Compound; Space group; Case; Functional; Work function Φ [eV]
orthorhombic ZrMoSi(0 1 0) surface; Pnma, #62; d_slab = 3.5 Å; DFT-r2SCAN; 3.8